Simulation summary

* cluster of 6 Cu atoms on the clean Ti termination of TiN(111), prior to any reaction with the substrate: r²SCAN+rVV10 (remark: this method missed its lab check; a larger cell may hold a lower, longer shape; the slab's magnetism may be an artefact) energy of the heaped or upright form less the flat-lying form 1.13 eV
* 6-atom ruthenium nucleus on α-cristobalite SiO2(101) bearing 4.9 single (non-geminal) silanols per nm², prior to any reaction with the substrate: r²SCAN+rVV10 (remark: this method missed its lab check; may include a change of the surface itself; rests on an intact structure that is metastable against reacting with the surface; the program warned about an electronic state; the flat form isn't level) energy of the heaped or upright form less the flat-lying form -3.88 eV
* a 2-atom Co cluster on monolayer MoSe2, unreacted with the surface: HSE06+D3(BJ)//r²SCAN+rVV10 (remark: the same calculation in r2SCAN+rVV10 missed its lab check; an atom lies within the surface; rests on an intact structure that is metastable against reacting with the surface; the flat form isn't level) energy of the heaped or upright form less the flat-lying form -0.18 eV
* Rh4 cluster adsorbed on clean MgO(100), prior to any reaction with the substrate: r²SCAN+rVV10 (remark: this method missed its lab check) energy of the heaped or upright form less the flat-lying form -0.31 eV
* 5-atom rhodium cluster on the (111) surface of copper, prior to any reaction with the substrate: PBEsol (remark: the same calculation in r2SCAN+rVV10 missed its lab check; the program warned about an electronic state) energy of the heaped or upright form less the flat-lying form 0.62 eV
* a 6-atom Rh cluster on bare TiC(100), unreacted with the surface: r²SCAN+rVV10 (remark: this method missed its lab check; a larger cell may hold a lower, longer shape; the program warned about an electronic state) energy of the heaped or upright form less the flat-lying form 0.94 eV
* 3-atom Pt nanocluster on the CH3-capped Si(111) surface, one CH3 per top Si atom, prior to any reaction with the substrate: r²SCAN+rVV10 (remark: this method missed its lab check; may include a change of the surface itself; a lower flat form between the capping groups may have been missed; rests on an intact structure that is metastable against reacting with the surface) energy of the heaped or upright form less the flat-lying form -1.93 eV
* a 6-atom Pt cluster on bare WC(0001), ending in W, unreacted with the surface: r²SCAN+rVV10 (remark: this method missed its lab check; a larger cell may hold a lower, longer shape) energy of the heaped or upright form less the flat-lying form 1.84 eV